Calculated properties

Compound & Symmetry & Case & Theory & Remark & Result \\
\hline
clean (100) surface of germanium with p(2×2) ordering of buckled dimers & - & N atom (in C2H6N; bonded to 2 C, and to Ge of the surface) of reacted Ta(NMe2)5 (split into C8H24N4Ta (on Ge) and C2H6N (on Ge)), adsorbed at a surface density of 0.78 × 10¹⁴ per cm² & r2SCAN on r2SCAN+rVV10 geometries & other products may be lower & ground-state QTAIM charge of N -1.24 e; Bader charge of N with the core hole (hole charge included) -1.19 e; adsorbate's uptake of Bader electrons in response to core ionisation (overstates the charge transfer) 0.31 \\
Mo & Im-3m & randomly distributed Zr_Mo substitutional defects, concentration of 6.0 per 100 host sites, no thermal vibrations, isotropic average & LDA + Kubo-Greenwood on PBEsol geometries & - & residual electrical resistivity 6.0 uOhm cm; concentration-normalised residual resistivity of the defects 1.0 μΩ cm per % of sites \\
BAs:Mg (F-43m, [Mg] = 1.1×10²¹ cm⁻³, 3.12% of the B sublattice) & - & non-SOC calculation, ordered array of neutral impurities, host at its undoped r2SCAN lattice constants & HSE06 on r2SCAN geometries & this method missed its lab check; the mass is rough, as the band is strongly mixed & hole optical effective mass 0.400 m₀; bare plasma energy 1.98 eV \\
a-SiOₓ (x = 1.75, Si40O70 model) & - & one HF molecule, static geometry at the minimum-energy site of one simulation cell, centre 2.54 Å from the closest atom of the guest-free glass, closest contact H···O = 1.63 Å & r2SCAN+rVV10 & the glass is a bond-switching model & net Bader charge on the molecule -0.04 e; guest molecule bond length 0.958 Å; largest shift in position of a host atom 0.18 Å; host strain energy 0.10 eV \\
4H-SiC & - & B-Mg pair (B_{C}–Mg_{Si}), 4H polytype, charge 0, spin 1/2, on the hexagonal site of Si and the quasi-cubic site of C, about C1 symmetry, nucleus: C with 3 Si at 1.83 to 1.85 Å and 1 Mg at 2.07 Å, 3.43 Å from the atom with the most spin & r2SCAN on HSE06 geometries & this charge is never the stable one; in a test radical the isotropic part was over 25% off the all-electron value & carbon-13 contact hyperfine coupling 15.8 MHz; dipolar ¹³C hyperfine coupling constant T (A∥ = a_iso + 2T) 10.6 MHz \\
dissociation of adsorbed Al(CH3)3 into adsorbed Al(CH3)2 and CH3 on Al-terminated RuAl(100) with 13.0 preadsorbed F atoms per nm² & - & slab area 1.07 × 10⁻¹⁴ cm² per cell & harmonic transition-state theory on RPBE//rev-vdW-DF2 & the surface itself rearranges; the layer rearranges into a higher form than its reference, and a lower one may exist; any barrier to entering the layer is left out; an earlier saddle may be higher & log10 of the reactive sticking probability at 300 °C, assuming no blocking by the layer -9.4 \\
α-cristobalite SiO2(101) with 2.4 OSiMe3 and 2.4 OH per nm² & - & surface O atom (bonded to H and Si, and to Nb of the adsorbate; 3.3 Å below the adsorbate-free surface's top heavy atom) beside intact adsorbed NbCl5, coverage 0.61 per nm² & r2SCAN+rVV10 & one of several forms of this termination & O–H bond length 0.97 Å; O–Si bond length 1.68 Å; distance from surface O to the bonded Nb atom of the adsorbate 2.33 Å \\
wurtzite GaN & P63mc & Be on Ga's site next to a vacancy of N, in its lowest form at each charge & r2SCAN meta-GGA & not checked against measurements & defect relaxation volume for q = 0 -8.3 Å3; dE_f/dε for biaxial strain in the (001) plane, tension positive, q = 0 273 meV/%; dE_f/dε (uniaxial stress ∥ [100], tensile ε > 0, q = 0) 92 meV/% \\
subsurface interstitial C under the Al-terminated Al3Ta(110) surface & - & 1.4 C atoms/nm², most stable site 2.15 to 5 Å deep & BEEF-vdW on rescaled rev-vdW-DF2 geometries & the same calculation in rev-vdW-DF2 missed its lab check on pure metals & ΔE_abs of C vs. gas-phase CH4 − 2 H2 (negative = exothermic) 2.49 eV; energy referenced to carbon adsorbed on the surface -0.27 eV \\
fluorinated α-Al2O3(0001), with 15.3 F per nm² & - & ligand transfer F* + SiBr4 → Br* + SiFBr3, which hands Br to a top Al atom (originally bonded to 3 O and 3 F), 1.37 nm² cell & rev-vdW-DF2//r2SCAN+rVV10 & not checked against measurements; a surface atom is also pulled from its site; the product has a lower form & ΔE_r from isolated reactants to desorbed products 2.04 eV; E_des(product) 0.32 eV \\
BN & F-43m & S on N's site next to interstitial H, charge +1, spin 1/2, about Cs symmetry, nucleus: B with 3 N at 1.52 to 1.54 Å and 1 S at 1.78 Å, 2.57 Å from the atom with the most spin & HSE06 hybrid DFT & this charge is never the stable one; in a test radical the isotropic part was over 25% off the all-electron value & a_iso(¹¹B) 17.9 MHz; axial part b of the boron-11 hyperfine tensor (where A∥ = a + 2b) 2.02 MHz \\
a-In–Ga–Zn–O with cation ratio In:Ga:Zn = 2:1:3 & - & O atom (bonded to 4 Zn at 1.86 to 2.14 Å), defect-free quenched configuration #3 & HSE06 on r2SCAN geometries & such values missed their lab check; a learned potential made the glass & ¹⁷O quadrupolar coupling constant C_Q 2.46 MHz \\
amorphous InZnO_x (In/Zn = 1/5) & - & O atom (bonded to 4 Zn; 2.66 Å from the defect) at interstitial H (charge -1; as a hydroxyl; nearest metals Zn at 2.4 Å, Zn at 2.4 Å, Zn at 2.5 Å, Zn at 2.6 Å and Zn at 2.6 Å) & HSE06 on r2SCAN geometries & such values missed their lab check; a learned potential made the glass; it may ionize in a larger cell; metals trap two of the electrons, and in HSE06 such forms are almost never as stable as charge +1; includes a lasting rearrangement of the glass & ¹⁷O quadrupolar coupling constant C_Q -1.73 MHz \\
Br at one outermost-plane Si site of the Si-terminated C49-TiSi2(021) slab & - & a < c < b setting, Br displaced off-site & r2SCAN+rVV10 on rescaled rev-vdW-DF2 geometries & the same calculation in rev-vdW-DF2 missed its lab check on pure metals; the real surface would probably be partly covered by its own adatoms & substitution energy of Br for Si (Br referenced to gas-phase HBr minus ½ H2, Si to solid Si) -1.78 eV; energy of segregation from the corresponding site 5.4 Å deep to this site (negative if favorable) -4.86 eV \\
amorphous GaZnO_x (Ga/Zn = 1/1) & - & Zn atom (with a share of the trapped electrons; neighbours O at 1.97, 1.99 and 2.05 Å; nearest metal Ga at 2.34 Å; 2.59 Å from the defect) at interstitial H (charge -1; as a hydroxyl; nearest metals Zn at 2.5 Å, Zn at 2.6 Å, Zn at 3.0 Å, Ga at 3.0 Å and Zn at 3.2 Å) & r2SCAN meta-GGA & a learned potential made the glass; metals trap two of the electrons & defect-induced increase in the s-electron population of the atom's sphere 0.10 \\
wurtzite AlN & P63mc & B on Al's site next to interstitial N, charge +3, Cs symmetry, local vibrational mode: the 5th highest of 5, mostly of atoms other than the defect's N and B, in a phonon gap & r2SCAN meta-GGA & its lab check passed, but had no case like this; the structure may be metastable in r2SCAN & harmonic wavenumber ν̃ 593 cm-1; mode wavenumber in the harmonic approximation (defect B as B-10 rather than B-11) 595 cm-1 \\